Simulation summary

r²SCAN gives NiRh₂Pt₉ intermetallic [P4/mmm, no. 123] a DOS at the Fermi level (SOC included) of 1.36 per eV per atom and a cohesive energy with SOC of 5.15 eV/atom.
r²SCAN predicts that Ni₂Rh₄Sn₂B (nickel rhodium tin boride) [I4/mmm, no. 139] has a DOS at the Fermi level (SOC included) of 0.55 per eV per atom.
r²SCAN predicts that SrNiPt intermetallic [P6₃/mmc, no. 194] has a DOS at the Fermi level (SOC included) of 0.30 per eV per atom.
r²SCAN predicts that Hf₂CoIr intermetallic [P4/mmm, no. 123] has a DOS at the Fermi level (SOC included) of 0.50 per eV per atom and a cohesive energy with SOC of 6.51 eV/atom.
r²SCAN predicts that Hf₃Pd₂ZnAl₃ intermetallic [P6̄2m, no. 189] has a DOS at the Fermi level (SOC included) of 0.44 per eV per atom.
r²SCAN predicts that Ba₂Pd₃AuGa₄ intermetallic [P4̄m2, no. 115] has a DOS at the Fermi level (SOC included) of 0.52 per eV per atom.
r²SCAN gives CaPtInSn intermetallic [Amm2, no. 38] a DOS at the Fermi level (SOC included) of 0.31 per eV per atom.
r²SCAN predicts that Ti₂PtGe₂ (titanium platinum germanide) [C2/m, no. 12] has a DOS at the Fermi level (SOC included) of 0.53 per eV per atom.
r²SCAN predicts that V6WMo [P4/mmm] has a DOS at the Fermi level (SOC included) of 1.28 per eV per atom.
r²SCAN predicts that SrIn6Sn2 [P4/mmm] has a DOS at the Fermi level (SOC included) of 0.41 per eV per atom.
r²SCAN gives C36 HfZn₂ [P6₃/mmc, no. 194] a DOS at the Fermi level (SOC included) of 0.39 per eV per atom and a cohesive energy with SOC of 3.27 eV/atom.
r²SCAN predicts that BaPdSbO₆ [P312, no. 149] has a DOS at the Fermi level (SOC included) of 0.46 per eV per atom.
r2SCAN+rVV10 predicts that Y4RhTe3 [P2/c] has a DOS at the Fermi level (SOC included) of 0.56 per eV per atom.
r²SCAN gives MgPt₈ intermetallic [I4/mmm, no. 139] a DOS at the Fermi level (SOC included) of 1.02 per eV per atom and a cohesive energy with SOC of 5.04 eV/atom.
r2SCAN+rVV10 gives Y₂In₃SnTe₆ (yttrium indium tin telluride) [C2/m, no. 12] a DOS at the Fermi level (SOC included) of 0.30 per eV per atom.
r²SCAN gives MgRuSb (magnesium ruthenium antimonide) [Pnma, no. 62] a DOS at the Fermi level (SOC included) of 0.50 per eV per atom.
r2SCAN+rVV10 predicts that CsNiNpSe₃ (cesium nickel neptunium selenide) [P2₁/m, no. 11] has a DOS at the Fermi level (SOC included) of 0.34 per eV per atom.
r²SCAN predicts that YNp₂O₆ (yttrium neptunium oxide) [P3̄m1, no. 164] has a DOS at the Fermi level (SOC included) of 0.75 per eV per atom.
r²SCAN predicts that Hf3Pt2AuZn3 [P-62m] has a DOS at the Fermi level (SOC included) of 0.59 per eV per atom.
r²SCAN predicts that ZrCuAuAl [P63mc] has a DOS at the Fermi level (SOC included) of 0.45 per eV per atom.
r²SCAN gives La₃AuIn₃Ge₂ (lanthanum gold indium germanide) [P6̄2m, no. 189] a DOS at the Fermi level (SOC included) of 0.57 per eV per atom.
r²SCAN gives Mg₃RuPd₂Sn₃ intermetallic [P6̄2m, no. 189] a DOS at the Fermi level (SOC included) of 0.39 per eV per atom.
r²SCAN predicts that Ta₂NbW intermetallic [P4/mmm, no. 123] has a DOS at the Fermi level (SOC included) of 1.08 per eV per atom and a cohesive energy with SOC of 7.29 eV/atom.
r2SCAN+rVV10 predicts that Y₃SnTe₂ (yttrium tin telluride) [C2/c, no. 15] has a DOS at the Fermi level (SOC included) of 0.32 per eV per atom.
r²SCAN gives Ba2Zn4SnSi3 [P4mm] a DOS at the Fermi level (SOC included) of 0.16 per eV per atom.
r2SCAN+rVV10 gives Co₂PtSe₆ (cobalt platinum selenide) [C2/m, no. 12] a DOS at the Fermi level (SOC included) of 0.51 per eV per atom.
r²SCAN gives Sr₃Pt₇Au₂ intermetallic [R3̄m, no. 166] a DOS at the Fermi level (SOC included) of 0.59 per eV per atom.
r²SCAN gives Au₂InBi intermetallic [Pmmn, no. 59] a DOS at the Fermi level (SOC included) of 0.35 per eV per atom.
r2SCAN+rVV10 predicts that Bi [Im3̄m, no. 229] has a DOS at the Fermi level (SOC included) of 0.64 per eV per atom.
r²SCAN gives La₂Pd₄Pt₂P (lanthanum palladium platinum phosphide) [I4/mmm, no. 139] a DOS at the Fermi level (SOC included) of 0.29 per eV per atom.
r²SCAN predicts that Ti4SnP2S [P-6m2] has a DOS at the Fermi level (SOC included) of 0.65 per eV per atom.
r²SCAN predicts that TiPd₅Au₄ intermetallic [C2/m, no. 12] has a DOS at the Fermi level (SOC included) of 0.41 per eV per atom.